Computed values

| Formula | Space group | System | Theory | Remark | Result |
|---|---|---|---|---|---|
| ZrB12 | Fm-3m | r2SCAN structure | LAK + Boltzmann transport with a constant relaxation time | the same calculation in r2SCAN missed its lab check on Hall coefficients for a constant mean free path | ordinary Hall coefficient R0 in the weak-field limit at 295 K (negative for electron-like carriers) -2.42 ×10⁻¹⁰ m³/C |
| YAu2 | I4/mmm | r2SCAN structure | r²SCAN with spin–orbit coupling + Boltzmann transport with a constant relaxation time | the same calculation in r2SCAN missed its lab check on Hall coefficients for a constant mean free path; the mean Hall coefficient's sign depends on the scattering that is assumed | ordinary low-field Hall coefficient RH for B ∥ a at 295 K (negative for electrons) -2.86 ×10⁻¹⁰ m³/C; low-field ordinary Hall coefficient RH at 295 K for B ∥ c 1.45 ×10⁻¹⁰ m³/C; ordinary RH at 295 K (low-field limit, directional average, negative if electron-like) -1.42 ×10⁻¹⁰ m³/C |
| rhombohedral Bi3Se4 | R-3m | at the r2SCAN equilibrium geometry | r²SCAN + Boltzmann transport with a constant mean free path | this method missed its lab check; without dispersion, so weakly bound layers or chains may lie too far apart; so anisotropic that a polycrystal's value can lie far from the mean | ordinary low-field Hall coefficient RH for B ∥ a at 295 K (negative for electrons) -10.3 ×10⁻¹⁰ m³/C; low-field ordinary Hall coefficient RH at 295 K for B ∥ c 3.79 ×10⁻¹⁰ m³/C; ordinary RH at 295 K (low-field limit, directional average, negative if electron-like) -5.63 ×10⁻¹⁰ m³/C |
| monoclinic Ca5Au4 | P2_1/c | r2SCAN-optimized geometry with lattice parameters c < a < b | r²SCAN with spin–orbit coupling + Boltzmann transport with a constant relaxation time | the same calculation in r2SCAN missed its lab check on Hall coefficients for a constant mean free path | ordinary RH at 295 K (low-field limit, directional average, negative if electron-like) -2.92 ×10⁻¹⁰ m³/C |
| tetragonal Ba5Sn3 | I4/mcm | at the r2SCAN equilibrium geometry | r²SCAN with spin–orbit coupling + Boltzmann transport with a constant relaxation time | the same calculation in r2SCAN missed its lab check on Hall coefficients for a constant mean free path; its Fermi surface is small, so slight doping could change this greatly; so anisotropic that a polycrystal's value can lie far from the mean | ordinary low-field Hall coefficient RH for B ∥ a at 295 K (negative for electrons) -114 ×10⁻¹⁰ m³/C; low-field ordinary Hall coefficient RH at 295 K for B ∥ c 192 ×10⁻¹⁰ m³/C; ordinary RH at 295 K (low-field limit, directional average, negative if electron-like) -11.8 ×10⁻¹⁰ m³/C |
| BaMo3Se3 | P63/m | r2SCAN structure | HSE06 + Boltzmann transport with a constant mean free path | the same calculation in r2SCAN missed its lab check; the mean Hall coefficient's sign depends on the scattering that is assumed; may not be converged; so anisotropic that a polycrystal's value can lie far from the mean; numerically unsure, as it hardly conducts in one direction | ordinary low-field Hall coefficient RH for B ∥ a at 295 K (negative for electrons) -12.1 ×10⁻¹⁰ m³/C; low-field ordinary Hall coefficient RH at 295 K for B ∥ c -182 ×10⁻¹⁰ m³/C; ordinary RH at 295 K (low-field limit, directional average, negative if electron-like) -68.8 ×10⁻¹⁰ m³/C |
| orthorhombic CaPtGe | Pnma | r2SCAN-optimized geometry with lattice parameters b < a < c | HSE06 + Boltzmann transport with a constant relaxation time | the same calculation in r2SCAN missed its lab check on Hall coefficients for a constant mean free path; a component's sign depends on the scattering that is assumed | ordinary low-field Hall coefficient RH for B ∥ a at 295 K (negative for electrons) 4.94 ×10⁻¹⁰ m³/C; weak-field ordinary Hall coefficient at 295 K with the magnetic field along the b axis -1.06 ×10⁻¹⁰ m³/C; low-field ordinary Hall coefficient RH at 295 K for B ∥ c -0.111 ×10⁻¹⁰ m³/C; ordinary RH at 295 K (low-field limit, directional average, negative if electron-like) 1.26 ×10⁻¹⁰ m³/C |
| hexagonal Zr5Sn3B | P6_3/mcm | at the r2SCAN equilibrium geometry | HSE06 + Boltzmann transport with a constant mean free path | the same calculation in r2SCAN missed its lab check; the mean Hall coefficient's sign depends on the scattering that is assumed; so anisotropic that a polycrystal's value can lie far from the mean | ordinary low-field Hall coefficient RH for B ∥ a at 295 K (negative for electrons) -4.02 ×10⁻¹⁰ m³/C; low-field ordinary Hall coefficient RH at 295 K for B ∥ c -0.599 ×10⁻¹⁰ m³/C; ordinary RH at 295 K (low-field limit, directional average, negative if electron-like) -2.88 ×10⁻¹⁰ m³/C |
| alpha-RhBi2 | - | r2SCAN-optimized geometry with lattice parameters b < a < c | LAK + Boltzmann transport with a constant mean free path | the same calculation in r2SCAN missed its lab check; so anisotropic that a polycrystal's value can lie far from the mean | ordinary RH at 295 K (low-field limit, directional average, negative if electron-like) -12.3 ×10⁻¹⁰ m³/C |
| hexagonal MgAuGa | P-62m | at the r2SCAN equilibrium geometry | r²SCAN with spin–orbit coupling + Boltzmann transport with a constant relaxation time | the same calculation in r2SCAN missed its lab check on Hall coefficients for a constant mean free path; the mean Hall coefficient's sign depends on the scattering that is assumed | ordinary low-field Hall coefficient RH for B ∥ a at 295 K (negative for electrons) 0.865 ×10⁻¹⁰ m³/C; low-field ordinary Hall coefficient RH at 295 K for B ∥ c 4.44 ×10⁻¹⁰ m³/C; ordinary RH at 295 K (low-field limit, directional average, negative if electron-like) 2.06 ×10⁻¹⁰ m³/C |
| orthorhombic BaAl2Si2 | Cmcm | at the r2SCAN equilibrium geometry, lattice constants ordered a < c < b | PBEsol + Boltzmann transport with a constant mean free path | the same calculation in r2SCAN missed its lab check | ordinary low-field Hall coefficient RH for B ∥ a at 295 K (negative for electrons) 3.18 ×10⁻¹⁰ m³/C; weak-field ordinary Hall coefficient at 295 K with the magnetic field along the b axis -25.8 ×10⁻¹⁰ m³/C; low-field ordinary Hall coefficient RH at 295 K for B ∥ c -0.372 ×10⁻¹⁰ m³/C; ordinary RH at 295 K (low-field limit, directional average, negative if electron-like) -7.68 ×10⁻¹⁰ m³/C |
| Li2Pd | P6/mmm | r2SCAN structure | PBEsol + Boltzmann transport with a constant relaxation time | the same calculation in r2SCAN missed its lab check on Hall coefficients for a constant mean free path; the lattice has imaginary phonons at 295 K in one or more functionals; so anisotropic that a polycrystal's value can lie far from the mean | ordinary low-field Hall coefficient RH for B ∥ a at 295 K (negative for electrons) -1.01 ×10⁻¹⁰ m³/C; low-field ordinary Hall coefficient RH at 295 K for B ∥ c -0.331 ×10⁻¹⁰ m³/C; ordinary RH at 295 K (low-field limit, directional average, negative if electron-like) -0.783 ×10⁻¹⁰ m³/C |
| trigonal cobalt ditelluride (CoTe2) | P-3m1 | at the r2SCAN equilibrium geometry | r²SCAN + Boltzmann transport with a constant mean free path | this method missed its lab check; without dispersion, so weakly bound layers or chains may lie too far apart; so anisotropic that a polycrystal's value can lie far from the mean | ordinary low-field Hall coefficient RH for B ∥ a at 295 K (negative for electrons) 2.59 ×10⁻¹⁰ m³/C; low-field ordinary Hall coefficient RH at 295 K for B ∥ c 4.07 ×10⁻¹⁰ m³/C; ordinary RH at 295 K (low-field limit, directional average, negative if electron-like) 3.08 ×10⁻¹⁰ m³/C |
| cubic PdAsSe | P2_13 | at the r2SCAN equilibrium geometry | LAK + Boltzmann transport with a constant mean free path | the same calculation in r2SCAN missed its lab check; the mean Hall coefficient's sign depends on the scattering that is assumed | ordinary Hall coefficient R0 in the weak-field limit at 295 K (negative for electron-like carriers) 2.91 ×10⁻¹⁰ m³/C |
| gamma-CuTi-type ZrAg | - | at the r2SCAN equilibrium geometry | HSE06 + Boltzmann transport with a constant relaxation time | the same calculation in r2SCAN missed its lab check on Hall coefficients for a constant mean free path; a component's sign depends on the scattering that is assumed | ordinary low-field Hall coefficient RH for B ∥ a at 295 K (negative for electrons) 0.377 ×10⁻¹⁰ m³/C; low-field ordinary Hall coefficient RH at 295 K for B ∥ c 1.10 ×10⁻¹⁰ m³/C; ordinary RH at 295 K (low-field limit, directional average, negative if electron-like) 0.618 ×10⁻¹⁰ m³/C |
| HfIr3B4 | P63/m | r2SCAN structure | r²SCAN + Boltzmann transport with a constant mean free path | this method missed its lab check; so anisotropic that a polycrystal's value can lie far from the mean | ordinary low-field Hall coefficient RH for B ∥ a at 295 K (negative for electrons) -6.98 ×10⁻¹⁰ m³/C; low-field ordinary Hall coefficient RH at 295 K for B ∥ c 0.357 ×10⁻¹⁰ m³/C; ordinary RH at 295 K (low-field limit, directional average, negative if electron-like) -4.54 ×10⁻¹⁰ m³/C |
| ZrCuSiP | P4/nmm | r2SCAN structure | LAK + Boltzmann transport with a constant relaxation time | the same calculation in r2SCAN missed its lab check on Hall coefficients for a constant mean free path; a component's sign depends on the scattering that is assumed; so anisotropic that a polycrystal's value can lie far from the mean | ordinary low-field Hall coefficient RH for B ∥ a at 295 K (negative for electrons) -8.40 ×10⁻¹⁰ m³/C; low-field ordinary Hall coefficient RH at 295 K for B ∥ c 3.56 ×10⁻¹⁰ m³/C; ordinary RH at 295 K (low-field limit, directional average, negative if electron-like) -4.42 ×10⁻¹⁰ m³/C |
| orthorhombic YRh3Si2 | Imma | r2SCAN-optimized geometry with lattice parameters c < a < b | PBEsol + Boltzmann transport with a constant mean free path | the same calculation in r2SCAN missed its lab check; a component's sign depends on the scattering that is assumed; so anisotropic that a polycrystal's value can lie far from the mean | ordinary low-field Hall coefficient RH for B ∥ a at 295 K (negative for electrons) -3.02 ×10⁻¹⁰ m³/C; weak-field ordinary Hall coefficient at 295 K with the magnetic field along the b axis 23.1 ×10⁻¹⁰ m³/C; low-field ordinary Hall coefficient RH at 295 K for B ∥ c 26.8 ×10⁻¹⁰ m³/C; ordinary RH at 295 K (low-field limit, directional average, negative if electron-like) 15.6 ×10⁻¹⁰ m³/C |
| B2 ScAl | Pm-3m | r2SCAN structure | LAK + Boltzmann transport with a constant mean free path | the same calculation in r2SCAN missed its lab check | ordinary Hall coefficient R0 in the weak-field limit at 295 K (negative for electron-like carriers) -0.594 ×10⁻¹⁰ m³/C |
| rock-salt hafnium(IV) carbide | Fm-3m | - | r²SCAN + Boltzmann transport with electron-phonon scattering | this method missed its lab check on Hall coefficients for a constant mean free path | ordinary Hall coefficient R0 in the weak-field limit at 295 K (negative for electron-like carriers) 2.53 ×10⁻¹⁰ m³/C; lattice-scattering-limited Hall mobility at 295 K 20 cm2/V·s |
| alpha-moly disilicide | - | at the r2SCAN equilibrium geometry | LAK + Boltzmann transport with a constant relaxation time | the same calculation in r2SCAN missed its lab check on Hall coefficients for a constant mean free path | ordinary low-field Hall coefficient RH for B ∥ a at 295 K (negative for electrons) -10.7 ×10⁻¹⁰ m³/C; low-field ordinary Hall coefficient RH at 295 K for B ∥ c 62.4 ×10⁻¹⁰ m³/C; ordinary RH at 295 K (low-field limit, directional average, negative if electron-like) 13.6 ×10⁻¹⁰ m³/C |
| orthorhombic Sr3Rh8B6 | Fmmm | relaxed using the r2SCAN functional, a the shortest axis and c the longest | r²SCAN + Boltzmann transport with a constant mean free path | this method missed its lab check | ordinary low-field Hall coefficient RH for B ∥ a at 295 K (negative for electrons) 5.88 ×10⁻¹⁰ m³/C; weak-field ordinary Hall coefficient at 295 K with the magnetic field along the b axis 1.85 ×10⁻¹⁰ m³/C; low-field ordinary Hall coefficient RH at 295 K for B ∥ c 4.31 ×10⁻¹⁰ m³/C; ordinary RH at 295 K (low-field limit, directional average, negative if electron-like) 4.01 ×10⁻¹⁰ m³/C |
| MgCu2-type SrAl2 | - | at the r2SCAN equilibrium geometry | HSE06 + Boltzmann transport with a constant relaxation time | the same calculation in r2SCAN missed its lab check on Hall coefficients for a constant mean free path | ordinary Hall coefficient R0 in the weak-field limit at 295 K (negative for electron-like carriers) 2.33 ×10⁻¹⁰ m³/C |
| monoclinic Pd5B2 | C2/c | r2SCAN-relaxed structure, b < c < a | LAK + Boltzmann transport with a constant mean free path | the same calculation in r2SCAN missed its lab check; a component's sign depends on the scattering that is assumed | ordinary RH at 295 K (low-field limit, directional average, negative if electron-like) 0.928 ×10⁻¹⁰ m³/C |
| tetragonal NaAlGe | P4/nmm | at the r2SCAN equilibrium geometry | r²SCAN + Boltzmann transport with a constant relaxation time | this method missed its lab check on Hall coefficients for a constant mean free path; so anisotropic that a polycrystal's value can lie far from the mean | ordinary low-field Hall coefficient RH for B ∥ a at 295 K (negative for electrons) 135 ×10⁻¹⁰ m³/C; low-field ordinary Hall coefficient RH at 295 K for B ∥ c -55.2 ×10⁻¹⁰ m³/C; ordinary RH at 295 K (low-field limit, directional average, negative if electron-like) 71.4 ×10⁻¹⁰ m³/C |
| TaReSi | P-62m | r2SCAN structure | LAK + Boltzmann transport with a constant relaxation time | the same calculation in r2SCAN missed its lab check on Hall coefficients for a constant mean free path; the mean Hall coefficient's sign depends on the scattering that is assumed; may not be converged | ordinary low-field Hall coefficient RH for B ∥ a at 295 K (negative for electrons) -3.12 ×10⁻¹⁰ m³/C; low-field ordinary Hall coefficient RH at 295 K for B ∥ c -3.14 ×10⁻¹⁰ m³/C; ordinary RH at 295 K (low-field limit, directional average, negative if electron-like) -3.13 ×10⁻¹⁰ m³/C |
| hexagonal Cs7O | P-6m2 | at the r2SCAN equilibrium geometry | r²SCAN + Boltzmann transport with a constant mean free path | this method missed its lab check | ordinary low-field Hall coefficient RH for B ∥ a at 295 K (negative for electrons) -17.2 ×10⁻¹⁰ m³/C; low-field ordinary Hall coefficient RH at 295 K for B ∥ c -8.80 ×10⁻¹⁰ m³/C; ordinary RH at 295 K (low-field limit, directional average, negative if electron-like) -14.4 ×10⁻¹⁰ m³/C |
| orthorhombic Pd2Al | Pnma | r2SCAN-optimized geometry with lattice parameters b < a < c | PBEsol + Boltzmann transport with a constant relaxation time | the same calculation in r2SCAN missed its lab check on Hall coefficients for a constant mean free path; the mean Hall coefficient's sign depends on the scattering that is assumed | ordinary low-field Hall coefficient RH for B ∥ a at 295 K (negative for electrons) 1.91 ×10⁻¹⁰ m³/C; weak-field ordinary Hall coefficient at 295 K with the magnetic field along the b axis -0.114 ×10⁻¹⁰ m³/C; low-field ordinary Hall coefficient RH at 295 K for B ∥ c 2.29 ×10⁻¹⁰ m³/C; ordinary RH at 295 K (low-field limit, directional average, negative if electron-like) 1.36 ×10⁻¹⁰ m³/C |
| orthorhombic TiCuSi | Pnma | r2SCAN-optimized geometry with lattice parameters b < a < c | LAK + Boltzmann transport with a constant mean free path | the same calculation in r2SCAN missed its lab check | ordinary low-field Hall coefficient RH for B ∥ a at 295 K (negative for electrons) 1.95 ×10⁻¹⁰ m³/C; weak-field ordinary Hall coefficient at 295 K with the magnetic field along the b axis 5.47 ×10⁻¹⁰ m³/C; low-field ordinary Hall coefficient RH at 295 K for B ∥ c 1.43 ×10⁻¹⁰ m³/C; ordinary RH at 295 K (low-field limit, directional average, negative if electron-like) 2.95 ×10⁻¹⁰ m³/C |
| anyuiite (AuPb2) | - | at the r2SCAN equilibrium geometry | LAK + Boltzmann transport with a constant mean free path | the same calculation in r2SCAN missed its lab check | ordinary low-field Hall coefficient RH for B ∥ a at 295 K (negative for electrons) -2.59 ×10⁻¹⁰ m³/C; low-field ordinary Hall coefficient RH at 295 K for B ∥ c 1.17 ×10⁻¹⁰ m³/C; ordinary RH at 295 K (low-field limit, directional average, negative if electron-like) -1.34 ×10⁻¹⁰ m³/C |
| Lu3Pd2Ga9 | Immm | r2SCAN structure, axes a < b < c | r²SCAN + Boltzmann transport with a constant mean free path | this method missed its lab check; a component's sign depends on the scattering that is assumed; the bands' parts of the mean Hall coefficient nearly cancel, so unequal scattering could change even its sign | ordinary low-field Hall coefficient RH for B ∥ a at 295 K (negative for electrons) 5.09 ×10⁻¹⁰ m³/C; weak-field ordinary Hall coefficient at 295 K with the magnetic field along the b axis -2.19 ×10⁻¹⁰ m³/C; low-field ordinary Hall coefficient RH at 295 K for B ∥ c 0.554 ×10⁻¹⁰ m³/C; ordinary RH at 295 K (low-field limit, directional average, negative if electron-like) 1.15 ×10⁻¹⁰ m³/C |
| NaCl-type scandium monobismuthide | - | at the r2SCAN equilibrium geometry | HSE06 + Boltzmann transport with a constant relaxation time | the same calculation in r2SCAN missed its lab check on Hall coefficients for a constant mean free path; without dispersion, so weakly bound layers or chains may lie too far apart; the mean Hall coefficient's sign depends on the scattering that is assumed | ordinary Hall coefficient R0 in the weak-field limit at 295 K (negative for electron-like carriers) 21.1 ×10⁻¹⁰ m³/C |